Task: estimate the r2SCAN meta-GGA result for Al(i) in Al3Ir [P6_3/mmc, #194] (remark: not checked against measurements; may depend on the cell's size; may not be converged with the cell's size; uses lower magnetic states in which it wasn't relaxed; the crystal distorts easily, so it may depend on the cell).
Answer: migration volume (along c) -9.5 Å³ and magnitude of the saddle's imaginary frequency (along c) 4.3 THz

Q: What does r2SCAN meta-GGA give for Cu vacancy in Cu3Al [Pmmn] (with the a axis shorter than b) (remark: not checked against measurements)?
A: The migration volume (along c) is 2.6 Å³, the Vineyard attempt frequency (along c) is 5.1 THz and the magnitude of the saddle's imaginary frequency (along c) is 2.6 THz.

Task: estimate the r2SCAN meta-GGA result for Ru on Al's site paired with one Al vacancy in RuAl [Pm-3m, #221] (remark: not checked against measurements; its lowest form is Ru vacancy plus 2 × Ru on Al's site; uses lower magnetic states in which it wasn't relaxed).
Answer: migration volume 1.1 Å³, Vineyard attempt frequency 47 THz and magnitude of the saddle's imaginary frequency 3.0 THz

Task: estimate the r2SCAN meta-GGA result for Al on Ti's site paired with one Ti vacancy in Al3Ti [I4/mmm] (D022 structure) (remark: not checked against measurements).
Answer: migration volume (along c) 5.6 Å³, Vineyard attempt frequency (along c) 380 THz and magnitude of the saddle's imaginary frequency (along c) 3.7 THz

Task: estimate the r2SCAN meta-GGA result for Hf(i) in Hf2Si [I4/mcm, #140] (remark: not checked against measurements; a lower path may exist).
Answer: migration volume (in the basal plane) 1.4 Å³, Vineyard attempt frequency (in the basal plane) 1.6 THz and magnitude of the saddle's imaginary frequency (in the basal plane) 1.1 THz

Task: estimate the r2SCAN meta-GGA result for Lu vacancy in LuSi [Cmcm] (remark: not checked against measurements).
Answer: migration volume (along a) 5.9 Å³, Vineyard attempt frequency (along a) 8.9 THz and magnitude of the saddle's imaginary frequency (along a) 2.0 THz

Q: What does r2SCAN meta-GGA give for Si on Ru's site paired with one Ru vacancy in Ru2Si [Pnma, #62] (remark: not checked against measurements; a lower path may exist)?
A: The migration volume (along a) is 1.4 Å³, the Vineyard attempt frequency (along a) is 8.4 THz and the magnitude of the saddle's imaginary frequency (along a) is 3.6 THz.

Q: What does r2SCAN meta-GGA give for Au on Al's site paired with one Al vacancy in AuAl [P2_1/m, #11] (cell with β = 92°) (remark: not checked against measurements; a lower path may exist)?
A: The migration volume (across (001)) is 6.3 Å³, the Vineyard attempt frequency (across (001)) is 6.1 THz and the magnitude of the saddle's imaginary frequency (across (001)) is 1.3 THz.

Q: What does r2SCAN meta-GGA give for interstitial Si in VSi2 [P6222] (remark: not checked against measurements)?
A: The migration volume (along c) is -0.2 Å³, the Vineyard attempt frequency (along c) is 25 THz and the magnitude of the saddle's imaginary frequency (along c) is 3.0 THz.